DFT results

1. Ge2Al2S5 (P-3m1): r2SCAN (remark: doubtful: it includes the strain energy of another functional's geometry) formation energy -0.68 eV per atom
2. Ga3AlPAs3 (Pm): LDA (remark: doubtful: it includes the strain energy of another functional's geometry) formation energy -0.37 eV per atom
3. Mo3MnN4 (P2/m, monoclinic): SevenNet-0 (machine-learned potential) formation energy -0.44 eV per atom
4. ZnTiNiO4 (Imma, orthorhombic): PBE formation energy -1.90 eV per atom
5. GdRuCo3B (P6/mmm, hexagonal): PBE+U formation energy -0.23 eV per atom
6. WPI (P-6m2, hexagonal): PET-OMat-S (machine-learned potential) (remark: doubtful: it includes the strain energy of another functional's geometry) formation energy 0.43 eV per atom
7. GeHfSiO6 (P1, triclinic): r2SCAN (remark: doubtful: it includes the strain energy of another functional's geometry) formation energy -2.79 eV per atom
8. TiSi2O6 (C222, orthorhombic): SevenNet-0+D3(BJ) (machine-learned potential) formation energy -2.89 eV per atom
9. Mo6IrPt (Pm-3, cubic): PET-OMat-S (machine-learned potential) formation energy -0.12 eV per atom
10. RhNiCuAl3 (Amm2, orthorhombic): SCAN (remark: doubtful: it includes the strain energy of another functional's geometry) formation energy -0.82 eV per atom
11. LaIrSi3 (I4mm, tetragonal): MACE-MPA-0 (machine-learned potential) formation energy -0.87 eV per atom
12. CdBe3S2Te2 (Cmm2, orthorhombic): r2SCAN formation energy -0.64 eV per atom